| crystal | symmetry | method | specific surface energy [J/m²] |
|---|---|---|---|
| (102̄) monoclinic NaSb surface | P2₁/c, #14 | r²SCAN+rVV10 | 0.3 |
| (001) orthorhombic GaIr₂OsMn₄ surface | Pmm2, #25 | r2SCAN | 2.1 |